Simulation summary

Task: estimate the RPBE result for Li segregated at the Σ5 (210)[001] symmetric tilt grain boundary in bcc Mo (1 solute atom per 0.89 nm²) (remark: the same calculation in r2SCAN missed its lab check).
Answer: segregation energy from a substitutional site in bulk Mo (negative if bound) (most stable site) -0.43 eV